Relaxed structures from a DFT study of Al on Si's site at the perfect screw dislocation in SiC (F-43m)

They can include metastable forms and reference structures, such as a clean host or a free molecule. Learned potentials proposed many of the starting structures, and made any amorphous part.

The defect in the dipole's cell (AlC288Si287, charge +1), relaxed in r2SCAN:
576
Lattice="16.3671 -15.1168 1.5399 15.8743 15.1168 -1.5401 0 0 12.3218" pbc="T T T"
Si 23.156 7.88 -0.744
C 10.643 7.188 -0.572
C 21.363 7.278 -0.591
Si 10.644 5.303 -0.521
Si 12.426 7.827 -0.465
Si 19.552 10.427 -0.456
C 14.238 4.707 -0.385
C 19.586 4.761 -0.444
Si 16.012 5.358 -0.38
C 16.003 7.244 -0.411
Si 17.781 7.893 -0.44
C 12.422 9.712 -0.433
C 17.771 9.78 -0.395
Si 14.196 10.364 -0.36
Si 14.264 2.822 -0.276
C 14.174 12.25 -0.244
Si 15.937 12.91 -0.213
C 10.926 -0.39 0.049
Al 26.085 0.346 0.043
Si 31.332 0.305 0.033
C 15.876 14.796 -0.015
Si 4.42 0.369 0.074
C 19.784 -2.806 0.303
Si 10.88 -2.278 0.297
C 4.372 2.249 0.302
Si 21.564 -2.169 0.376
Si 27.684 2.817 0.364
C 9.13 -2.986 0.526
C 25.885 2.252 0.492
Si 6.147 2.867 0.506
Si 9.097 -4.812 0.605
C 6.144 4.754 0.583
C 23.406 -5.343 0.66
Si 24.068 5.365 0.704
C 24.067 7.245 0.744
C 7.286 -5.356 0.845
Si 7.939 5.337 0.814
C 7.945 7.228 0.767
Si 25.194 -4.74 0.897
C 22.266 4.786 0.914
Si 9.739 7.828 0.921
C 25.172 -2.782 0.96
Si 22.258 2.932 0.977
Si 20.465 7.911 0.987
C 20.462 9.8 1.038
Si 5.422 -2.134 1.149
C 8.271 -0.459 1.124
C 9.806 2.144 1.074
C 11.554 4.683 1.063
Si 13.333 5.325 1.13
Si 18.686 5.386 1.105
C 13.325 7.211 1.093
C 18.682 7.271 1.083
Si 15.102 7.86 1.131
Si 11.526 10.34 1.094
C 3.65 -2.798 1.207
Si 26.977 -2.227 1.23
C 20.501 2.254 1.201
Si 11.577 2.794 1.175
C 16.912 4.737 1.168
C 15.092 9.746 1.171
Si 16.866 10.398 1.173
C 15.168 2.194 1.301
Si 16.931 2.852 1.274
C 16.837 12.284 1.291
C 18.776 -0.29 1.527
Si 9.949 0.267 1.462
Si 15.229 0.309 1.506
Si 20.508 0.374 1.451
C 26.931 -0.383 1.595
C 5.316 -0.255 1.582
C 13.479 -0.349 1.554
Si 1.75 0.339 1.558
Si 28.678 0.284 1.601
Si 13.523 -2.234 1.746
C 15.403 -12.924 1.761
Si 17.173 -12.268 1.78
C 17.094 -2.83 1.764
Si 18.858 -2.174 1.779
C 28.608 2.174 1.835
Si 3.474 2.874 1.845
C 17.154 -10.38 1.884
Si 13.582 -9.781 1.926
Si 18.93 -9.736 1.943
Si 15.351 -7.253 1.922
C 15.342 -5.366 1.883
Si 17.116 -4.719 1.88
C 11.759 -2.885 1.853
C 11.802 -10.413 1.996
C 13.573 -7.896 1.96
C 18.928 -7.846 1.967
C 20.711 -5.317 2.012
Si 11.768 -4.767 1.96
C 22.513 -2.793 2.045
Si 8.182 -2.246 2.013
Si 9.988 -7.275 2.128
Si 20.71 -7.211 2.063
C 9.989 -5.399 2.126
Si 22.502 -4.702 2.142
Si 6.997 0.445 2.109
C 7.053 2.308 2.099
Si 25.002 2.847 2.114
C 24.976 4.726 2.186
Si 23.158 7.889 2.338
Si 6.378 -4.69 2.449
C 8.859 4.696 2.427
C 26.108 -5.403 2.456
C 6.386 -2.79 2.544
C 23.187 2.299 2.46
Si 8.86 2.803 2.494
Si 21.364 5.399 2.495
C 10.639 7.204 2.507
C 21.366 7.28 2.492
Si 24.308 -2.244 2.563
Si 23.118 0.461 2.58
C 19.586 4.763 2.637
Si 10.646 5.313 2.558
Si 12.424 7.832 2.615
Si 17.779 7.89 2.641
C 12.416 9.717 2.647
Si 19.55 10.422 2.624
C 27.884 -2.899 2.747
Si 19.594 2.883 2.74
C 14.234 4.702 2.695
Si 16.009 5.355 2.7
C 16.001 7.241 2.67
C 17.77 9.776 2.686
Si 14.192 10.366 2.721
Si 2.728 -2.174 2.814
C 12.483 2.159 2.778
C 17.834 2.227 2.833
Si 14.256 2.815 2.804
C 14.167 12.253 2.84
Si 29.647 -2.236 2.857
Si 15.933 12.912 2.871
C 21.453 -0.255 3.015
Si 12.536 0.279 3.043
Si 17.878 0.343 3.033
C 10.734 -0.374 3.133
C 2.627 -0.292 3.066
C 16.135 -0.32 3.071
C 29.617 -0.349 3.073
Si 31.358 0.31 3.103
Si 4.363 0.36 3.147
C 15.871 14.798 3.078
Si 26.102 0.276 3.172
C 18.074 -12.891 3.297
Si 14.506 -12.294 3.338
C 14.426 -2.863 3.302
Si 16.187 -2.205 3.269
C 14.482 -10.406 3.441
Si 16.258 -9.759 3.433
C 18.021 -5.336 3.447
Si 14.444 -4.748 3.415
C 19.778 -2.798 3.385
Si 10.837 -2.249 3.377
Si 21.548 -2.148 3.448
C 4.37 2.25 3.383
Si 27.703 2.807 3.435
C 19.828 -10.358 3.491
C 16.249 -7.871 3.463
Si 12.675 -7.277 3.518
Si 18.028 -7.227 3.491
C 12.671 -5.394 3.486
Si 19.799 -4.695 3.508
C 24.411 -0.456 3.476
C 25.926 2.158 3.54
Si 10.897 -9.789 3.583
Si 21.608 -9.729 3.628
C 10.893 -7.912 3.624
C 21.609 -7.846 3.635
C 9.048 -2.815 3.603
Si 6.136 2.921 3.596
C 23.408 -5.365 3.741
Si 9.067 -4.737 3.683
C 6.139 4.782 3.671
Si 23.401 -7.252 3.793
Si 24.063 5.359 3.783
C 24.062 7.242 3.825
C 7.281 -5.339 3.927
Si 7.942 5.341 3.896
C 7.945 7.229 3.85
Si 25.219 -4.82 3.976
C 25.252 -2.988 4.046
C 22.269 4.756 3.996
Si 9.74 7.821 4.019
Si 22.26 2.876 4.077
C 11.548 4.672 4.143
Si 20.46 7.909 4.067
C 20.454 9.792 4.12
Si 5.422 -2.156 4.228
C 9.786 2.116 4.176
C 16.91 4.736 4.249
Si 13.33 5.319 4.21
Si 18.683 5.385 4.186
C 13.323 7.207 4.171
C 18.679 7.269 4.163
Si 15.102 7.858 4.21
C 15.092 9.745 4.25
Si 11.521 10.333 4.182
C 3.649 -2.809 4.287
Si 27.007 -2.279 4.298
C 20.493 2.249 4.282
Si 11.567 2.779 4.262
Si 16.868 10.398 4.253
C 15.166 2.193 4.378
Si 16.929 2.851 4.353
C 16.839 12.285 4.371
Si 20.531 0.372 4.52
C 13.475 -0.353 4.602
C 27.047 -0.39 4.591
C 5.257 -0.29 4.64
C 18.78 -0.287 4.602
Si 15.223 0.307 4.567
Si 6.977 0.417 4.626
Si 9.902 0.242 4.72
Si 1.751 0.339 4.654
Si 28.744 0.281 4.657
C 15.414 -12.92 4.84
C 17.09 -2.83 4.847
Si 13.517 -2.238 4.814
Si 17.179 -12.266 4.859
C 11.754 -2.892 4.91
Si 18.853 -2.172 4.86
C 28.621 2.166 4.909
Si 3.473 2.874 4.93
C 17.157 -10.379 4.964
Si 13.582 -9.783 5.007
Si 18.932 -9.737 5.023
C 13.572 -7.897 5.043
C 18.926 -7.85 5.048
Si 15.35 -7.253 5.004
C 15.341 -5.366 4.966
Si 11.765 -4.773 5.029
Si 17.115 -4.719 4.962
C 11.801 -10.423 5.078
Si 20.707 -7.22 5.141
C 20.702 -5.331 5.09
C 22.489 -2.828 5.1
Si 9.985 -7.279 5.191
C 9.984 -5.402 5.175
Si 22.488 -4.72 5.211
C 24.384 -0.476 5.152
C 7.041 2.239 5.157
Si 24.968 2.809 5.185
Si 8.175 -2.298 5.271
C 24.97 4.701 5.253
Si 23.155 7.879 5.419
Si 6.368 -4.705 5.538
Si 24.296 -2.311 5.463
C 8.85 4.686 5.505
C 26.107 -5.415 5.565
C 6.367 -2.818 5.647
C 8.265 -0.469 5.61
C 23.161 2.246 5.576
Si 8.839 2.794 5.572
Si 10.644 5.299 5.639
Si 21.359 5.4 5.568
C 10.643 7.182 5.587
C 21.362 7.277 5.568
C 19.583 4.76 5.716
Si 12.425 7.824 5.695
Si 17.78 7.892 5.722
C 12.42 9.709 5.726
Si 19.551 10.427 5.705
C 27.874 -2.9 5.845
Si 19.589 2.879 5.82
C 14.238 4.706 5.776
Si 16.011 5.357 5.781
C 16.002 7.243 5.751
C 17.771 9.779 5.767
Si 14.194 10.361 5.801
Si 2.732 -2.17 5.895
Si 29.638 -2.242 5.946
C 12.501 2.163 5.86
C 17.828 2.225 5.913
Si 14.264 2.821 5.885
C 14.169 12.248 5.92
Si 15.932 12.908 5.951
C 16.114 -0.32 6.149
C 21.37 -0.295 6.101
Si 26.021 0.246 6.053
Si 12.62 0.279 6.122
Si 17.864 0.34 6.104
Si 23.083 0.427 6.094
C 10.926 -0.391 6.21
C 29.587 -0.356 6.176
C 2.656 -0.287 6.155
Si 31.339 0.306 6.199
Si 4.42 0.368 6.238
C 15.867 14.793 6.156
Si 16.176 -2.206 6.347
C 18.074 -12.891 6.381
Si 14.512 -12.293 6.416
C 14.413 -2.86 6.382
C 14.483 -10.408 6.521
Si 16.258 -9.76 6.513
C 16.248 -7.874 6.544
C 18.017 -5.342 6.528
Si 14.436 -4.747 6.495
C 19.77 -2.813 6.465
Si 10.879 -2.279 6.459
Si 21.538 -2.165 6.512
C 4.371 2.248 6.465
Si 27.687 2.785 6.499
C 19.828 -10.357 6.573
Si 12.668 -7.277 6.598
Si 18.026 -7.23 6.571
C 12.66 -5.391 6.567
Si 19.794 -4.704 6.586
C 25.899 2.121 6.59
Si 10.889 -9.796 6.658
Si 21.607 -9.725 6.719
C 10.882 -7.907 6.703
C 21.608 -7.842 6.72
C 9.13 -2.987 6.688
Si 6.146 2.865 6.668
C 6.142 4.751 6.744
C 23.401 -5.354 6.821
Si 9.097 -4.813 6.767
Si 23.402 -7.25 6.875
Si 24.065 5.354 6.86
C 7.943 7.22 6.928
C 24.066 7.238 6.905
C 7.285 -5.357 7.008
Si 7.938 5.331 6.975
Si 25.191 -4.768 7.054
C 25.174 -2.846 7.114
Si 22.252 2.935 7.138
C 22.261 4.79 7.075
Si 9.739 7.813 7.082
Si 20.464 7.91 7.147
C 9.806 2.144 7.235
C 11.554 4.682 7.225
C 18.682 7.271 7.244
C 20.462 9.799 7.198
Si 11.519 10.33 7.25
Si 5.421 -2.135 7.311
C 8.271 -0.46 7.285
Si 11.577 2.794 7.337
C 16.912 4.736 7.33
Si 13.333 5.324 7.292
Si 18.685 5.386 7.267
C 13.323 7.211 7.255
Si 15.102 7.859 7.292
C 15.091 9.745 7.332
Si 16.866 10.396 7.334
C 3.65 -2.799 7.369
Si 26.958 -2.262 7.373
C 20.492 2.251 7.361
Si 16.931 2.851 7.437
C 15.168 2.193 7.463
C 16.835 12.282 7.453
C 26.827 -0.382 7.638
Si 9.949 0.266 7.624
Si 20.47 0.361 7.592
C 13.478 -0.35 7.717
C 5.316 -0.256 7.744
C 18.746 -0.295 7.686
Si 1.744 0.337 7.725
Si 15.229 0.308 7.669
Si 28.642 0.277 7.729
C 15.407 -12.923 7.923
Si 17.175 -12.268 7.942
C 17.083 -2.835 7.924
Si 13.521 -2.236 7.908
Si 18.843 -2.179 7.935
C 17.153 -10.381 8.045
C 15.337 -5.371 8.044
Si 17.11 -4.723 8.04
C 11.758 -2.886 8.015
C 28.591 2.159 7.988
Si 3.471 2.872 8.008
Si 13.576 -9.793 8.084
Si 18.929 -9.738 8.104
C 13.567 -7.905 8.121
C 18.925 -7.849 8.129
Si 15.346 -7.258 8.083
Si 11.767 -4.77 8.122
C 11.792 -10.439 8.152
Si 20.707 -7.217 8.223
C 20.704 -5.324 8.172
C 22.502 -2.807 8.196
Si 8.182 -2.246 8.174
Si 9.986 -7.281 8.288
C 9.988 -5.403 8.287
Si 22.493 -4.716 8.297
Si 6.997 0.444 8.271
C 7.052 2.308 8.26
Si 24.981 2.811 8.263
C 24.98 4.699 8.33
Si 23.157 7.889 8.496
C 26.107 -5.425 8.615
Si 6.378 -4.69 8.609
Si 23.079 0.467 8.556
C 23.172 2.316 8.632
C 8.859 4.695 8.588
C 6.386 -2.79 8.705
Si 24.304 -2.311 8.67
Si 8.86 2.802 8.655
Si 10.646 5.311 8.721
Si 21.363 5.403 8.656
C 10.638 7.202 8.671
C 21.365 7.282 8.653
C 19.586 4.763 8.798
C 16.001 7.24 8.831
Si 12.422 7.833 8.777
Si 17.779 7.89 8.802
C 12.412 9.72 8.808
C 17.77 9.775 8.846
Si 19.55 10.421 8.784
C 27.867 -2.904 8.899
C 12.484 2.16 8.94
Si 19.597 2.881 8.901
C 14.234 4.702 8.857
Si 16.009 5.354 8.862
Si 14.19 10.366 8.881
Si 2.727 -2.176 8.975
Si 29.63 -2.244 9.017
C 17.836 2.227 8.997
Si 14.257 2.814 8.967
C 14.161 12.253 8.998
Si 15.928 12.91 9.03
C 29.556 -0.358 9.229
C 2.626 -0.294 9.229
C 16.136 -0.321 9.24
C 21.434 -0.257 9.152
Si 12.537 0.279 9.206
Si 17.878 0.343 9.198
C 15.857 14.796 9.233
C 10.735 -0.374 9.295
Si 26.048 0.254 9.3
Si 31.325 0.305 9.267
Si 4.362 0.359 9.309
Si 16.185 -2.207 9.431
C 18.07 -12.893 9.461
Si 14.497 -12.302 9.496
C 14.425 -2.865 9.464
C 19.767 -2.804 9.54
Si 10.837 -2.249 9.539
C 24.328 -0.511 9.505
C 4.369 2.249 9.545
C 14.474 -10.414 9.601
Si 16.253 -9.764 9.594
C 16.245 -7.876 9.624
C 12.669 -5.399 9.647
C 18.016 -5.34 9.607
Si 14.442 -4.75 9.576
Si 21.527 -2.144 9.582
Si 27.687 2.791 9.592
C 19.825 -10.361 9.652
Si 10.895 -9.803 9.737
Si 12.672 -7.283 9.678
Si 18.023 -7.231 9.651
Si 19.793 -4.7 9.665
C 25.904 2.131 9.696
Si 21.606 -9.734 9.789
C 10.891 -7.922 9.783
C 21.605 -7.853 9.796
Si 9.067 -4.737 9.843
C 9.048 -2.816 9.764
Si 6.135 2.921 9.758
C 6.138 4.782 9.832
C 23.402 -5.38 9.899
Si 24.061 5.36 9.935
Si 23.398 -7.264 9.952
C 7.945 7.229 10.012
C 24.064 7.242 9.978
C 7.281 -5.339 10.087
Si 25.215 -4.849 10.131
Si 7.942 5.34 10.058
C 25.238 -3.022 10.181
Si 22.269 2.889 10.221
C 22.268 4.766 10.158
Si 9.739 7.823 10.183
Si 20.461 7.909 10.229
C 9.786 2.117 10.337
C 11.548 4.673 10.305
Si 18.685 5.385 10.348
C 13.323 7.209 10.333
C 18.68 7.269 10.325
C 20.455 9.793 10.281
Si 11.521 10.336 10.348
C 3.65 -2.809 10.447
Si 5.423 -2.156 10.388
C 20.505 2.253 10.444
Si 11.567 2.78 10.424
C 16.911 4.736 10.41
Si 13.33 5.321 10.371
Si 15.102 7.859 10.371
C 15.092 9.746 10.41
Si 16.868 10.399 10.413
Si 26.986 -2.306 10.457
C 15.168 2.194 10.54
Si 16.931 2.852 10.515
C 16.84 12.286 10.529
C 26.954 -0.45 10.714
Si 15.226 0.308 10.732
Si 20.558 0.378 10.665
C 13.477 -0.353 10.765
C 5.258 -0.29 10.8
C 18.803 -0.285 10.775
Si 1.744 0.338 10.811
Si 28.679 0.261 10.835
Si 6.979 0.417 10.787
Si 9.902 0.242 10.882
C 15.396 -12.926 11.003
Si 17.169 -12.271 11.021
C 17.094 -2.829 11.009
Si 13.518 -2.237 10.976
Si 18.86 -2.172 11.021
C 24.086 -0.61 10.959
C 17.15 -10.384 11.125
C 15.341 -5.368 11.127
Si 17.115 -4.719 11.123
C 11.755 -2.892 11.071
C 28.588 2.154 11.079
Si 3.471 2.873 11.09
C 11.792 -10.436 11.238
Si 13.576 -9.791 11.168
Si 18.928 -9.741 11.184
C 13.569 -7.903 11.204
C 18.922 -7.853 11.208
Si 15.348 -7.256 11.165
C 20.697 -5.335 11.249
Si 11.766 -4.773 11.189
Si 9.986 -7.28 11.349
Si 20.705 -7.226 11.301
C 9.985 -5.402 11.335
C 22.467 -2.847 11.258
C 7.042 2.24 11.318
Si 22.486 -4.74 11.369
Si 8.176 -2.298 11.431
Si 24.973 2.844 11.369
C 24.971 4.726 11.407
Si 24.287 -2.365 11.595
C 26.105 -5.409 11.73
Si 6.368 -4.704 11.698
C 23.174 2.273 11.725
Si 8.84 2.795 11.734
C 8.851 4.689 11.667
Si 21.363 5.402 11.729
C 6.368 -2.818 11.807
C 8.265 -0.469 11.771
C 27.869 -2.897 12.01
C 12.502 2.164 12.021
Si 19.596 2.88 11.979
Si 2.733 -2.17 12.054
Si 29.635 -2.242 12.107
C 17.834 2.227 12.075
Si 23.169 0.465 12.158
C 29.576 -0.357 12.333
C 2.657 -0.286 12.31
C 16.125 -0.318 12.313
C 21.434 -0.297 12.29
Si 12.62 0.28 12.283
Si 17.879 0.343 12.27
C 18.069 -12.892 12.541
C 14.417 -2.858 12.543
Si 16.182 -2.204 12.509
Si 14.494 -12.303 12.582
C 14.476 -10.414 12.683
C 19.827 -10.357 12.733
Si 16.254 -9.764 12.674
C 16.248 -7.875 12.705
Si 18.026 -7.23 12.732
C 12.663 -5.388 12.728
C 18.021 -5.34 12.689
Si 14.439 -4.745 12.657
Si 19.8 -4.701 12.748
Si 10.892 -9.787 12.821
Si 12.67 -7.274 12.759
Si 21.607 -9.723 12.88
C 10.885 -7.901 12.863
C 21.61 -7.838 12.881
Si 23.406 -7.243 13.037
